Calculated properties

Task: estimate the r²SCAN result for a dilute Ni impurity in monoclinic Hf$_{6}$N$_{5}$ in C2/m, monoclinic.
Answer: ΔH$_{sol}$(Ni) 1.11 eV, solution energy of Ni at the solubility limit 1.93 eV and relaxation volume of the Ni solute 11.2 Å^3

Task: estimate the DD-RSH-CAM with spin-orbit coupling result for monoclinic PbGeS$_{3}$ in P2$_{1}$/c, monoclinic.
Answer: offset of the lowest direct gap above the band gap calculated with DD-RSH-CAM 0.08 eV

Q: What does r²SCAN give for a dilute Mg solute in Ta3AlC2 in P63/mmc?
A: The ΔH$_{sol}$(Mg) is 0.52 eV, the solution energy of Mg at the solubility limit is 0.52 eV and the relaxation volume of the Mg solute is 3.2 Å^3.

Task: estimate the a hydrogen-like model (on r2SCAN+rVV10's band mass) result for an aluminum interstitial in tetragonal Hg$_{4}$MgS$_{5}$ in I-4m2, tetragonal (remark: a hydrogen-like estimate).
Answer: depth of the donor charge transition level from the CBM 0.01 eV and deepest defect energy level (above the VBM or below the CBM, whichever is closer) 0.05 eV

Q: What does r²SCAN give for trigonal Rh$_{6}$NbMg$_{5}$(20-21) surface in P-3m1, trigonal?
A: The γ$_{surf}$ is 2.0 J/m^2.

Q: What does r²SCAN give for tetragonal Ni$_{3}$Fe$_{5}$ in P4/mmm, tetragonal?
A: The largest site-resolved magnetic moment is 2.95 μ_B, the magnetic polarization J is 2.06 T, the absolute value of the spin polarization at E$_{F}$ is 58 % and the energy of the lowest non-ferromagnetic order relative to the ferromagnetic state is 29 meV per magnetic atom.
In the lab, Fe0.625Ni0.375 (alloy) shows a saturation moment per atom of 1.914 μB (2 K, mean moment, mainly fcc).

Q: What does r2SCAN+rVV10 give for InSn16(BF4)7F28 in Cm?
A: The heat of formation is -2.7 eV/atom.

Q: What does r²SCAN give for monoclinic Ba$_{2}$GeSe$_{4}$ in P2$_{1}$/m, monoclinic?
A: The shear modulus is 14 GPa and the Young's modulus of elasticity is 36 GPa.

Q: What does r²SCAN give for tetragonal SnCdK$_{2}$Te$_{4}$ in I-42m, tetragonal?
A: The minimum anti-site pair energy is 0.65 eV.

Q: What does r²SCAN give for a neutral copper vacancy in hexagonal CuCaP in P6$_{3}$/mmc, hexagonal?
A: The ΔM$_{tot}$ per vacancy is 0.00 μ_B.

Task: estimate the r2SCAN+rVV10 result for orthorhombic VNa$_{2}$O$_{3}$ in Pnma, orthorhombic (remark: the magnetic order is undecided).
Answer: largest site-resolved magnetic moment 0.72 μ_B, magnetic polarization J 0.16 T and energy of the lowest non-ferromagnetic order relative to the ferromagnetic state 0.0 meV per magnetic atom

Task: estimate the r²SCAN result for cubic NiYbH$_{3}$(100) surface in Pm-3m, cubic (remark: on (100), next to Ni and Yb).
Answer: final-state energy for H$_{2}$ dissociation onto adjacent sites (r2SCAN) -2.61 eV

Q: What does HSE06 give for tetragonal MgCN$_{2}$ in I-42d, tetragonal?
A: The calculated E$_{g}$ (direct) is 5.78 eV.

Task: estimate the RPBE result for orthorhombic In$_{5}$CuRh$_{6}$(010) surface in Cmmm, orthorhombic.
Answer: DFT (RPBE) adsorption energy for O* 1.248 eV, ΔE_OOH* (RPBE) 3.70 eV and O adsorption energy minus OOH adsorption energy (RPBE) -2.46 eV

Task: estimate the r²SCAN result for hexagonal Ni$_{2}$Co$_{3}$Y(10-10) surface in P6/mmm, hexagonal.
Answer: r2SCAN-calculated oxygen adsorption energy ΔE_O -2.581 eV

Task: estimate the PBEsol against the same mixture relaxed again result for tetragonal CoNb$_{4}$Si in P4/mcc, tetragonal (compare: mixture).
Answer: ΔE vs. competing-phase mixture (PBEsol) 28 meV per atom